DyNi2Al3 (P6/mmm): calculated and measured properties

Lattice constant a
- lab: 8.92 Å (HoNi2.6Ga2.4 type)
- calculated, DFT (PBE): 9.007 Å

Lattice constant c
- lab: 3.936 Å (HoNi2.6Ga2.4 type)
- calculated, DFT (PBE): 4.065 Å